Simulation summary

At the r2SCAN meta-GGA level, AcNaO2 in Pnma shows a D_calc of 6.63 g/cc, a ΔE vs. competing phases of 21 meV atom⁻¹ and a cohesive energy E_c of 5.35 eV per atom.

According to GGA-PBE, TlTaSe3 in P63mc has a magnetic moment per atom of 0.00 μB per atom.

At the r²SCAN+rVV10 level, MnPO3F in P-3m1 shows a volume per atom of 12.1 Å^3/atom.

At the r2SCAN meta-GGA level, BiLa4O4Br in C2/m shows a theoretical bandgap of 0.47 eV.

At the r²SCAN+rVV10 level, Cu2(OH)3Cl in P21/m shows a degree of spin polarisation of a current flowing in the best direction of 0.0 %, a largest altermagnetic band splitting of 0.00 eV, an average AM spin splitting of 0.000 eV and an energy by which the lowest altermagnetic ordering is favored over its best non-AM competitor of -5.9 meV per magnetic atom.

According to r2SCAN meta-GGA, Al4ScLu2Gd in P4/mmm has a maximum atomic magnetic moment μ_max of 7.28 Bohr magnetons, a μ_0M of 0.49 T, an absolute spin polarisation at the Fermi level of 15 % and an energy of the lowest non-ferromagnetic order relative to the ferromagnetic state of 2.3 meV per magnetic atom.

According to GGA-PBE, Li2TeO4 in Imma has an enthalpy of formation of -1.48 eV per atom.

At the r²SCAN+U level, V2MnO4 in I41/a shows a D_calc of 4.72 g/cc and a ΔE vs. competing phases of -58 meV atom⁻¹. In the lab, V2MnO4 (cubic spinel, Fd-3m) shows a density of 4.76 g/cm³ (pycnometry).

At the r2SCAN meta-GGA level, FeTaGe in Ima2 (spin polarization neglected) shows an incompressibility of 231 GPa.

At the r²SCAN+D4 level, PICl6 in P1 shows a magnetic moment per atom of 0.00 μB per atom.

At the GGA-PBE level, Mn2GeO4 in Fd-3m shows a magnetic moment per atom of 0.00 μB per atom.

At the r²SCAN+rVV10 level, Ga3Pt3Ge4 in Im-3m (spin polarization neglected) shows an enthalpy of formation of -0.35 eV per atom.